diamond (C), (110) face, H-capped slab of thickness 7.5 Å by HSE06@PBE → electron affinity χ 0.79 eV